DFT results

ωB97M-V/SMD//B3LYP-D4 predicts that Si(OH)3-Si(SiH3)(GeH3)2 as a SiGe cluster model, Si-Si bond oxidized by CH3CO3H(aq) (3 further explicit waters, etchant at 1 mol/L, multistep oxidation) (remark: this method missed its lab check) has an electronic energy of the product complex relative to the separated reactants of -582.9 kJ/mol.